## TiCu2 (P6/mmm), Nb-on-Ti substitution, 1/9 substitution
r2SCAN+rVV10 results
density of states N(E) averaged over approximately E_F ± 0.4 eV: 0.595 states/eV per atom

## YCuMnTe3 (Cmcm), 2D form, N = 2 layers
LDA results
remark: doubtful
electron work function: 4.68 eV

## BaCa3Ge2 (Pmc21), (110) surface, 8.6 Å film
rev-vdW-DF2 results
conduction band minimum below the vacuum level: 2.51 eV

## La3GeS2 (Immm)
GGA-PBEsol results
volume: 26.2 Å³ per atom

## AuIn2 (P31m), Pd-on-Au substitution (site 1 of 2), 1/9 substitution
HSE results
density of states N(E) averaged over approximately E_F ± 0.4 eV: 0.337 states/eV per atom

## YOs3B2 (P6/mmm), neutral Y vacancy defect, 36-atom cell, chemical potentials of the pure elements
r2SCAN+SOC results
remark: doubtful: it includes the strain energy of another functional's geometry
formation energy: 4.51 eV

## TiTa2Te4(1 1 0) slab (C2/m), 6.9-Å-thick slab
optPBE-vdW results
electron work function: 4.58 eV

## InAl4As4Sb (R3m), neutral In self-interstitial, 40-atom cell, chemical potentials of the pure elements
HSE results
remark: doubtful: it includes the strain energy of another functional's geometry
formation energy: 3.55 eV

## BaPt3As(1 1 0) slab (Cmcm), 10.9-Å-thick slab
r2SCAN+SOC results
density of states N(E) averaged over approximately E_F ± 0.2 eV: 0.388 states/eV per atom

## WMoSeTe3 (P3m1), Fe-on-Mo substitution (site 1 of 2), 1/6 substitution
rVV10 results
remark: doubtful: the moment doesn't fit the electron count, so bands are partly filled on this k-mesh
total spin magnetic moment of the cell: 1.854 Bohr magnetons
largest on-site spin moment: 1.614 Bohr magnetons

## HfVO4 (P21/c)
HSE results
remark: doubtful: it includes the strain energy of another functional's geometry
E_form: -3.03 eV/atom

## Sr7Pd2Ag2 (Imm2), neutral Sr vacancy defect (next to 3 Ag and 2 Pd), 33-atom cell, chemical potentials of the pure elements
mBEEF results
remark: doubtful: it includes the strain energy of another functional's geometry
formation energy: 1.06 eV

## HfTiCu (P4/nmm)
HSE results
remark: doubtful: it includes the strain energy of another functional's geometry
E_form: -0.10 eV/atom

## CaLaNiCu(0 1 0) slab (Amm2), 7.9-Å-thick slab
rev-vdW-DF2 results
remark: doubtful: it includes the strain energy of another functional's geometry
surface energy γ: 1.04 J/m2

## TaFeSi(1 0 0) slab (Pnma), 6.1-Å-thick slab
PBEsol+SOC results
theoretical E_gap: 0.00 eV

## Ir3NiSi2 (P-4m2), Ge-on-Si substitution, 1/8 substitution
PET-OMat-S (machine-learned potential) results
substitution energy: 1.28 eV

## Ru2AgCu3 (Amm2), (010) surface, 3.8 Å film
HISS results
density of states N(E) averaged over approximately E_F ± 0.2 eV: 0.281 states/eV per atom

## Mn2ZnC (P63/mmc)
GGA-PBEsol results
density of states N(E) averaged over approximately E_F ± 0.4 eV: 0.686 states/eV per atom
spin polarization near the Fermi level: 8.92 %
largest on-site spin moment: 1.837 Bohr magnetons

## rubidium copper trichloride (I4/mmm), neutral Rb vacancy defect, 40-atom cell, chemical potentials of the pure elements
r2SCAN+D4 results
formation energy: 5.03 eV

## SiO2 (I-42d), Cd substituting for Si, 1 in 16
GGA-PBEsol results
total spin magnetic moment of the cell: 2 Bohr magnetons
largest on-site spin moment: 0.292 Bohr magnetons

## Al8P5BiAs2 (Pm)
MACE-MPA-0 (machine-learned potential) results
polycrystalline transverse sound velocity: 3.272 km/s
Debye temperature (elastic): 386.4 K

## Rb2KRhF6 (Fm-3m), Ag-on-K substitution, 1/4 substitution
B1WC results
theoretical widest band gap in the vicinity of the Fermi level: 3.104 eV
theoretical electronic gap between occupied and empty levels: 3.104 eV

## In6P5Sb (P3m1), neutral In vacancy defect (site 4 of 6), 36-atom cell, chemical potentials of the pure elements
SCAN+rVV10 results
remark: doubtful: it includes the strain energy of another functional's geometry
formation energy: 4.31 eV

## La2PtSe (R-3m), Cl substituting for Se, 1 in 7
SevenNet-l3i5 (machine-learned potential) results
substitution energy: 0.29 eV